First-principles data

Compound; Space group; Case; Method; Remark; Result
La5RuTe4; -; thin (001)-oriented layer, thickness ≈ 10 Å, indices referred to the ordered cell, Fe substituted for the outermost Ru; HSE06; -; calculated band gap 0.0 eV
ScNiAlO4; Imma; neutral Ni vacancy defect (Vac_Ni), cell size N_atoms = 28; r2SCAN+rVV10; not the ground state; "total spin moment per cell 4 μB; maximum local spin moment 1.608 μB"
ordered LaPtSb0.5P0.5(11-20); P3m1; thickness t = 6.6 Å; optB88-vdW; -; VBM depth below vacuum 4.0 eV
Zn12In; I4/mmm; -; PET-OMat-S (machine-learned potential); doubtful: it relaxed to a cell whose proportions differ from the given one's by over 8%; bulk modulus K 60 GPa